DFT results

## InSb5Te9 (P3m1, no. 156), Si_Sb defect (site 4 of 5), 20% Si doping
r2SCAN+rVV10 results
cell length a: 4.200 Å
lattice constant c: 30.58 Å
average distance from the dopant site to its 6 nearest neighbors: 2.874 Å
relative variation of the volume per atom: -4.240 %

## BeCu2I4 (I-42m, no. 121)
GGA-PBEsol results
electron band mass: 0.23 m_e